{"compound": "anhydrous lithium hydroxide", "space_group": "#129", "system": "2D form, 4 layers", "method": "r²SCAN+D3(BJ)", "cleavage energy [J/m²]": 0.5}
{"compound": "InSb3Te6", "space_group": "Pm", "system": "sheet, 2 layers", "method": "PET-OMAD-S+D3(BJ) (machine-learned potential)", "cleavage energy [J/m²]": 0.8}
{"compound": "CdCl2", "space_group": "R-3m", "system": "sheet, 2 layers", "method": "CHGNet 0.3.0+D3(BJ) (machine-learned potential)", "cleavage energy [J/m²]": 0.2}
{"compound": "GeSb2Se4", "space_group": "R3m", "system": "sheet, 2 layers", "method": "LDA", "cleavage energy [J/m²]": 0.4}
{"compound": "W3S4Se2", "space_group": "#8", "system": "2D form, 1 layer", "method": "PBE+D3(BJ)", "cleavage energy [J/m²]": 0.6}
{"compound": "Bi3SbTe6", "space_group": "#6", "system": "2D form, 1 layer", "method": "PBE+D3(BJ)", "cleavage energy [J/m²]": 0.4}
{"compound": "SnPtS2Se2", "space_group": "Pm", "system": "sheet, 2 layers", "method": "MACE-MPA-0+D3(BJ) (machine-learned potential)", "cleavage energy [J/m²]": 0.5}
{"compound": "1T-titanium(IV) selenide", "space_group": "#164", "system": "2D form, 5 layers", "method": "PBE+D3(BJ)", "cleavage energy [J/m²]": 0.6}
{"compound": "BiSbTe3", "space_group": "#160", "system": "2D form, 1 layer", "method": "PBE+D3(BJ)", "cleavage energy [J/m²]": 0.5}
{"compound": "3R-molybdenum(IV) sulfide", "space_group": "#160", "system": "2D form, 4 layers", "method": "PET-MAD-S 1.6+D3(BJ) (machine-learned potential)", "cleavage energy [J/m²]": 0.5}
{"compound": "SbScSe2Te", "space_group": "#160", "system": "2D form, 2 layers", "method": "PBE+D3(BJ)", "cleavage energy [J/m²]": 0.6}
{"compound": "HfZrS4", "space_group": "#10", "system": "2D form, 3 layers", "method": "optB88-vdW", "cleavage energy [J/m²]": 0.4}